DFT results

With HSE, we obtain for tetragonal BLiSe<sub>2</sub> (space group I-42d) (-0.5% uniaxial strain along [001]) an onset of strong absorption (10 per μm) of 4.751 eV, a reflectance at 589 nm of 17.75 %, a refractive index at 589 nm of 2.456, an extinction coefficient at 589 nm of 0.000, a refractive index at 193 nm of 3.147 and an extinction coefficient at 193 nm of 1.767.
Calculations on monoclinic Ag<sub>4</sub>CO<sub>6</sub>Si (space group Pm) with r²SCAN yield an onset of strong absorption (10 per μm) of 2.593 eV, a reflectance at 589 nm of 17.15 %, a refractive index at 589 nm of 2.405, an extinction coefficient at 589 nm of 0.137, a refractive index at 193 nm of 1.974 and an extinction coefficient at 193 nm of 0.896.
Calculations on monoclinic Bi<sub>3</sub>GaS<sub>3</sub>Te<sub>3</sub> (space group Pm) with r²SCAN yield an onset of strong absorption (10 per μm) of 1.806 eV, a reflectance at 589 nm of 46.86 %, a refractive index at 589 nm of 4.970, an extinction coefficient at 589 nm of 1.330, a refractive index at 193 nm of 0.948 and an extinction coefficient at 193 nm of 1.571.
With GGA-PBEsol, we obtain for Rb4TaNb3N8 (space group P-4) (on the lattice of K4TaNb3N8) an onset of strong absorption (10 per μm) of 2.574 eV, a reflectance at 589 nm of 26.34 %, a refractive index at 589 nm of 3.108, an extinction coefficient at 589 nm of 0.000, a refractive index at 193 nm of 2.045 and an extinction coefficient at 193 nm of 1.394.
With r²SCAN, we obtain for orthorhombic ordered In<sub>0.8</sub>Al<sub>0.2</sub>P<sub>0.8</sub>Sb<sub>0.2</sub> (space group Imm2) (at 4 GPa) an onset of strong absorption (10 per μm) of 2.508 eV, a reflectance at 589 nm of 31.60 %, a refractive index at 589 nm of 3.549 and an extinction coefficient at 193 nm of 2.585.
Calculations on orthorhombic Hf<sub>2</sub>O<sub>6</sub>PbSr (space group Imm2) with r²SCAN yield an onset of strong absorption (10 per μm) of 4.420 eV, a reflectance at 589 nm of 15.20 %, a refractive index at 589 nm of 2.278, an extinction coefficient at 589 nm of 0.000, a refractive index at 193 nm of 2.589 and an extinction coefficient at 193 nm of 1.357.
With r2SCAN+D3(BJ), we obtain for La2PbI2 (space group R-3m) an onset of strong absorption (10 per μm) of 0.767 eV, a reflectance at 589 nm of 24.61 %, a refractive index at 589 nm of 2.597, an extinction coefficient at 589 nm of 0.917, a refractive index at 193 nm of 1.565 and an extinction coefficient at 193 nm of 1.772.
Calculations on trigonal OZn (space group P3m1) with M08-HX yield an onset of strong absorption (10 per μm) of 6.019 eV, a reflectance at 589 nm of 6.910 %, a refractive index at 589 nm of 1.713, an extinction coefficient at 589 nm of 0.000, a refractive index at 193 nm of 1.938 and an extinction coefficient at 193 nm of 0.312. Experiment gives OZn (zincite, P63mc) a refractive index of 2.013 (at 589 nm).
Calculations on monoclinic BiInS<sub>3</sub>Sb<sub>2</sub>Te<sub>3</sub> (space group Cm) (Cm order with 67% unlike pairs) with rev-vdW-DF2 yield an onset of strong absorption (10 per μm) of 0.762 eV, a reflectance at 589 nm of 58.92 %, a refractive index at 589 nm of 4.522, an extinction coefficient at 589 nm of 3.680, a refractive index at 193 nm of 1.290 and an extinction coefficient at 193 nm of 1.511.
With GGA-PBEsol, we obtain for tetragonal ordered MgSn<sub>0.5</sub>Si<sub>0.5</sub>As<sub>2</sub> (space group I-4) (+1% biaxial strain in the (100) plane) an onset of strong absorption (10 per μm) of 1.765 eV, a reflectance at 589 nm of 43.01 %, a refractive index at 589 nm of 4.205, an extinction coefficient at 589 nm of 1.557, a refractive index at 193 nm of 1.190 and an extinction coefficient at 193 nm of 2.429.
With r²SCAN, we obtain for cubic AgBC<sub>4</sub>N<sub>4</sub> (space group P-43m) an onset of strong absorption (10 per μm) of 4.571 eV, a reflectance at 589 nm of 6.596 %, a refractive index at 589 nm of 1.691, an extinction coefficient at 589 nm of 0.000, a refractive index at 193 nm of 1.591 and an extinction coefficient at 193 nm of 0.006.
With HSE, we obtain for K2LaYO4 (space group P2/m) an onset of strong absorption (10 per μm) of 5.833 eV, a reflectance at 589 nm of 8.315 %, a refractive index at 589 nm of 1.810, an extinction coefficient at 589 nm of 0.000, a refractive index at 193 nm of 2.251 and an extinction coefficient at 193 nm of 0.356.
Calculations on monoclinic InNbO<sub>8</sub>P<sub>2</sub> (space group C2/m) (at 9 GPa) with Hartree-Fock yield an onset of strong absorption (10 per μm) of 7.361 eV, a reflectance at 589 nm of 8.689 %, a refractive index at 589 nm of 1.836, an extinction coefficient at 589 nm of 0.000, a refractive index at 193 nm of 2.225 and an extinction coefficient at 193 nm of 0.000.
With r2SCANh, we obtain for zircon O<sub>4</sub>ScV (-3.6% uniaxial strain along [001], other dimensions held) an onset of strong absorption (10 per μm) of 4.943 eV, a reflectance at 589 nm of 14.56 %, a refractive index at 589 nm of 2.234, an extinction coefficient at 589 nm of 0.000, a refractive index at 193 nm of 2.473 and an extinction coefficient at 193 nm of 0.983.
With r2SCAN+D3(BJ), we obtain for MgAl2SnO6 (space group P-3m1) (at 4.5 GPa) an onset of strong absorption (10 per μm) of 5.572 eV, a reflectance at 589 nm of 9.032 %, a refractive index at 589 nm of 1.851, an extinction coefficient at 589 nm of 0.105, a refractive index at 193 nm of 2.000 and an extinction coefficient at 193 nm of 0.306.
With GGA-PBEsol, we obtain for Al3GaO4 (space group C2) (+2% biaxial strain in the (001) plane, other dimensions held) an onset of strong absorption (10 per μm) of 2.609 eV, a reflectance at 589 nm of 17.45 %, a refractive index at 589 nm of 2.435, an extinction coefficient at 589 nm of 0.000, a refractive index at 193 nm of 2.100 and an extinction coefficient at 193 nm of 0.965.
Calculations on orthorhombic Ag<sub>2</sub>BiCs<sub>4</sub>P (space group Amm2) with MS0 yield an onset of strong absorption (10 per μm) of 1.997 eV, a reflectance at 589 nm of 33.03 %, a refractive index at 589 nm of 3.574, an extinction coefficient at 589 nm of 0.652, a refractive index at 193 nm of 1.027 and an extinction coefficient at 193 nm of 1.009.
With r²SCAN, we obtain for tetragonal Al<sub>2</sub>As<sub>3</sub>Ga<sub>2</sub>N (space group P-4m2) (+2.25% biaxial strain in the (001) plane) an onset of strong absorption (10 per μm) of 1.808 eV, a reflectance at 589 nm of 30.66 %, a refractive index at 589 nm of 3.316, an extinction coefficient at 589 nm of 0.708, a refractive index at 193 nm of 1.696 and an extinction coefficient at 193 nm of 2.808.
Calculations on orthorhombic Ca<sub>2</sub>Ga<sub>2</sub>O<sub>5</sub> (space group Ima2) (-2.4% uniaxial strain along [010]) with GGA-PBEsol yield an onset of strong absorption (10 per μm) of 4.332 eV, a reflectance at 589 nm of 12.19 %, a refractive index at 589 nm of 2.073, an extinction coefficient at 589 nm of 0.000, a refractive index at 193 nm of 2.402 and an extinction coefficient at 193 nm of 0.756.
Calculations on orthorhombic BeCdHgS<sub>3</sub> (space group Imm2) with r²SCAN yield an onset of strong absorption (10 per μm) of 2.622 eV, a reflectance at 589 nm of 22.53 %, a refractive index at 589 nm of 2.794, an extinction coefficient at 589 nm of 0.178, a refractive index at 193 nm of 2.741 and an extinction coefficient at 193 nm of 1.196.
With PBE0, we obtain for rhombohedral O<sub>12</sub>Sc<sub>6</sub>Te (space group R-3) an onset of strong absorption (10 per μm) of 7.105 eV, a reflectance at 589 nm of 10.39 %, a refractive index at 589 nm of 1.951, an extinction coefficient at 589 nm of 0.000, a refractive index at 193 nm of 2.448 and an extinction coefficient at 193 nm of 0.073.
With r2SCAN+rVV10, we obtain for BF2 (space group P21/c) an onset of strong absorption (10 per μm) of 5.812 eV, a reflectance at 589 nm of 3.028 %, a refractive index at 589 nm of 1.421, an extinction coefficient at 589 nm of 0.000, a refractive index at 193 nm of 1.266 and an extinction coefficient at 193 nm of 0.418.
Calculations on SiO2 (space group P6322) (-0.8% uniaxial strain along [11-20]) with r²SCAN yield an onset of strong absorption (10 per μm) of 8.512 eV, a reflectance at 589 nm of 3.367 %, a refractive index at 589 nm of 1.450, an extinction coefficient at 589 nm of 0.000, a refractive index at 193 nm of 1.560 and an extinction coefficient at 193 nm of 0.000. Experimentally, unstrained SiO2 (amorphous) has a refractive index of 1.458 (fibre core).
With HSE, we obtain for trigonal Al<sub>2</sub>LaO<sub>6</sub>Sc (space group P-3m1) an onset of strong absorption (10 per μm) of 5.642 eV, a reflectance at 589 nm of 10.97 %, a refractive index at 589 nm of 1.991, an extinction coefficient at 589 nm of 0.000, a refractive index at 193 nm of 2.650 and an extinction coefficient at 193 nm of 0.515.
With LAK, we obtain for Ge5S2SeTe2 (space group I4mm) (remark: doubtful) an onset of strong absorption (10 per μm) of 0.947 eV.
With r²SCAN, we obtain for trigonal FeIKO<sub>6</sub> (space group P312) (at 5 GPa) an onset of strong absorption (10 per μm) of 2.697 eV, a reflectance at 589 nm of 16.80 %, a refractive index at 589 nm of 2.389, an extinction coefficient at 589 nm of 0.002, a refractive index at 193 nm of 1.488 and an extinction coefficient at 193 nm of 0.873.
With r2SCAN+D3(BJ), we obtain for monoclinic H<sub>4</sub>Si (space group C2/c) (at 2 GPa) an onset of strong absorption (10 per μm) of 6.875 eV, a reflectance at 589 nm of 7.792 %, a refractive index at 589 nm of 1.774, an extinction coefficient at 589 nm of 0.000, a refractive index at 193 nm of 2.438 and an extinction coefficient at 193 nm of 0.035.
Calculations on monoclinic Ag<sub>2</sub>S<sub>3</sub>SeSnSr (space group P2<sub>1</sub>) with HSE yield an onset of strong absorption (10 per μm) of 2.835 eV, a reflectance at 589 nm of 21.98 %, a refractive index at 589 nm of 2.765, an extinction coefficient at 589 nm of 0.024, a refractive index at 193 nm of 2.334 and an extinction coefficient at 193 nm of 1.698.
Calculations on rhombohedral AlClS (space group R3m) (+1.6% uniaxial strain along [11-20]) with DD-r2SCANH yield an onset of strong absorption (10 per μm) of 7.407 eV, a reflectance at 589 nm of 9.027 %, a refractive index at 589 nm of 1.859, an extinction coefficient at 589 nm of 0.000, a refractive index at 193 nm of 2.282 and an extinction coefficient at 193 nm of 0.012.
With r2SCAN+D3(BJ), we obtain for monoclinic Cl<sub>2</sub>OSe (space group P2<sub>1</sub>/m) (at 1 GPa) an onset of strong absorption (10 per μm) of 3.565 eV, a reflectance at 589 nm of 14.83 %, a refractive index at 589 nm of 2.252, an extinction coefficient at 589 nm of 0.000, a refractive index at 193 nm of 1.245 and an extinction coefficient at 193 nm of 0.587.
Calculations on tetragonal CuFSSr (space group P4/nmm) (-3.6% uniaxial strain along [001], other dimensions held) with r²SCAN yield an onset of strong absorption (10 per μm) of 3.231 eV, a reflectance at 589 nm of 18.24 %, a refractive index at 589 nm of 2.491, an extinction coefficient at 589 nm of 0.001, a refractive index at 193 nm of 1.959 and an extinction coefficient at 193 nm of 0.947.
With rev-vdW-DF2, we obtain for orthorhombic GeS (space group Pnma) an onset of strong absorption (10 per μm) of 1.811 eV, a reflectance at 589 nm of 45.14 %, a refractive index at 589 nm of 4.843, a refractive index at 193 nm of 1.137 and an extinction coefficient at 193 nm of 2.566. In experiments on it, the refractive index is 3.267 (at 589 nm).